Simulation summary

[DFT (r2SCAN)] amorphous InGaZnO4 of low density (4.75 g/cm³), Zn atom (bonded to 4 O; to 5 O without the defect; 2.60 Å from the defect) at an O vacancy holding two H (charge +2; as one H on metal and a hydroxyl; the missing O was bonded to 2 In, 1 Ga and 1 Zn; nearest metals Ga at 1.9 Å, In at 2.2 Å, In at 2.6 Å, Zn at 2.6 Å and Zn at 3.5 Å) (remark: such values missed their lab check; a learned potential made the glass): ⁶⁷Zn quadrupole coupling constant (C_Q) = -44.7 MHz, asymmetry parameter of the nuclear quadrupole interaction = 0.77
[HSE06 on r²SCAN geometries] amorphous mixed oxide of indium, gallium and zinc in the atomic proportions 3:1:1, Zn atom (neighbours O at 2.04, 2.08, 2.11 and 2.13 Å; H at 1.67 Å; nearest metal Zn at 2.92 Å; 1.67 Å from the defect) at interstitial H (charge -1; as H on metal; nearest metals Zn at 1.7 Å, In at 1.9 Å, In at 3.0 Å, In at 3.3 Å and Ga at 3.4 Å) (remark: such values missed their lab check; a learned potential made the glass; usually not the lowest form at this charge): ⁶⁷Zn quadrupole coupling constant (C_Q) = 19.3 MHz, asymmetry parameter of the nuclear quadrupole interaction = 0.82
[DFT (r2SCAN)] amorphous In-Zn oxide (In:Zn = 1:3), Zn atom (bonded to 4 O; 2.25 Å from the defect) at interstitial H (charge +1; as a hydroxyl; nearest metals Zn at 2.3 Å, Zn at 2.4 Å, Zn at 2.4 Å, Zn at 2.6 Å and Zn at 2.6 Å) (remark: such values missed their lab check; a learned potential made the glass; the sign means little, as η is near 1): ⁶⁷Zn quadrupole coupling constant (C_Q) = 18.4 MHz, asymmetry parameter of the nuclear quadrupole interaction = 0.94
[HSE06 on r²SCAN geometries] amorphous mixed oxide of indium, gallium and zinc in the atomic proportions 2:2:1, Zn atom (bonded to 5 O; to 4 O without the defect; 3.75 Å from the defect) at interstitial H (charge -1; as H on metal; nearest metals Zn at 1.6 Å, In at 2.0 Å, In at 3.3 Å, Ga at 3.4 Å and In at 3.6 Å) (remark: such values missed their lab check; a learned potential made the glass; usually not the lowest form at this charge; includes a lasting rearrangement of the glass): ⁶⁷Zn quadrupole coupling constant (C_Q) = 12.8 MHz
[HSE06 on r²SCAN geometries] In-Zn-O in the amorphous phase (In:Zn at. ratio 1:2), Zn atom (bonded to 4 O; 2.79 Å from the defect) at interstitial H (charge +1; as a hydroxyl; nearest metals Zn at 2.5 Å, Zn at 2.6 Å, In at 2.6 Å, In at 2.6 Å and Zn at 2.8 Å) (remark: such values missed their lab check; a learned potential made the glass): ⁶⁷Zn quadrupole coupling constant (C_Q) = -11.8 MHz
[HSE06 on r²SCAN geometries] amorphous In-Ga-Zn oxide (In:Ga:Zn = 1:1:4), Zn atom (bonded to 4 O; 2.63 Å from the defect) at interstitial H (charge -1; as H on metal; nearest metals Zn at 1.6 Å, Zn at 1.9 Å, Zn at 2.6 Å, Zn at 2.8 Å and Zn at 2.9 Å) (remark: such values missed their lab check; a learned potential made the glass; usually not the lowest form at this charge; includes a lasting rearrangement of the glass; the sign means little, as η is near 1): ⁶⁷Zn quadrupole coupling constant (C_Q) = 20.1 MHz
[LAK on r²SCAN geometries] amorphous mixed oxide of indium, gallium and zinc in the atomic proportions 5:1:6, Zn atom (bonded to 4 O at 1.94 to 2.07 Å), melt-quench model no. 3, without defects (remark: such values missed their lab check; a learned potential made the glass): ⁶⁷Zn quadrupole coupling constant (C_Q) = 15.9 MHz
[LAK on r²SCAN geometries] amorphous mixed oxide of indium, gallium and zinc in the atomic proportions 1:3:6, Zn atom (bonded to 4 O; to 5 O without the defect; 2.49 Å from the defect) at an O vacancy (charge 0; the missing O was bonded to 1 Ga and 3 Zn; nearest metals Zn at 2.1 Å, Zn at 2.1 Å, Zn at 2.5 Å, Ga at 2.6 Å and Ga at 3.1 Å) (remark: such values missed their lab check; a learned potential made the glass): ⁶⁷Zn quadrupole coupling constant (C_Q) = 27.9 MHz
[DFT (r2SCAN)] amorphous In-Ga-Zn oxide (In:Ga:Zn = 3:1:2), Zn atom (bonded to 4 O; 3.89 Å from the defect) at an O vacancy holding one H (charge +1; as H on metal; the missing O was bonded to 2 In and 2 Zn; nearest metals Zn at 1.8 Å, In at 2.1 Å, In at 2.5 Å, Zn at 2.6 Å and In at 3.1 Å) (remark: such values missed their lab check; a learned potential made the glass): ⁶⁷Zn quadrupole coupling constant (C_Q) = -14.8 MHz, asymmetry parameter of the nuclear quadrupole interaction = 0.86
[LAK on r²SCAN geometries] amorphous mixed oxide of indium, gallium and zinc in the atomic proportions 2:1:1, Zn atom (bonded to 4 O; 3.95 Å from the defect) at an O vacancy holding two H (charge 0; as two H on metals; the missing O was bonded to 1 In, 1 Ga and 2 Zn; nearest metals In at 1.9 Å, Ga at 2.0 Å, Zn at 2.1 Å, Zn at 2.2 Å and Zn at 3.6 Å) (remark: such values missed their lab check; a learned potential made the glass): ⁶⁷Zn quadrupole coupling constant (C_Q) = 36.0 MHz
[DFT (r2SCAN)] amorphous Ga-Zn oxide (Ga:Zn = 1:5), Zn atom (bonded to 4 O; 3.77 Å from the defect) (the higher in coupling of 2 such) at an O vacancy (charge 0; the missing O was bonded to 4 Zn; nearest metals Zn at 1.6 Å, Zn at 1.7 Å, Zn at 1.7 Å, Zn at 1.9 Å and Zn at 3.7 Å) (remark: such values missed their lab check; a learned potential made the glass; the sign means little, as η is near 1): ⁶⁷Zn quadrupole coupling constant (C_Q) = -24.9 MHz, asymmetry parameter of the nuclear quadrupole interaction = 0.98
[LAK on r²SCAN geometries] In-Zn-O in the amorphous phase (In:Zn at. ratio 1:5), Zn atom (bonded to 3 O; 2.37 Å from the defect) at interstitial H (charge +1; as a hydroxyl; nearest metals Zn at 2.4 Å, Zn at 2.4 Å, Zn at 2.4 Å, Zn at 2.5 Å and Zn at 2.5 Å) (remark: such values missed their lab check; a learned potential made the glass): ⁶⁷Zn quadrupole coupling constant (C_Q) = 50.1 MHz